Q: What does DFT (r2SCAN) give for AgAs2 (space group P21/c, no. 14)?
A: The linear pressure coefficient of Eg is 8.1 meV/GPa, the calculated change in band gap per unit volumetric strain is -0.45 eV, the calculated volume deformation potential of the minimum direct band gap is 0.60 eV and the bulk modulus is 55.5 GPa.